Simulation summary

InGaZnO4 (amorphous), Ga atom (bonded to 4 O; 2.38 Å from the defect) at interstitial H (charge +1; as a hydroxyl; nearest metals Ga at 2.4 Å, Ga at 2.5 Å, Zn at 2.7 Å, Ga at 3.0 Å and Ga at 3.1 Å) by LAK on r2SCAN geometries (remark: such values missed their lab check; a learned potential made the glass; the sign means little, as η is near 1) -> ⁷¹Ga quadrupole coupling C_Q (eQV_zz/h) 16.7 MHz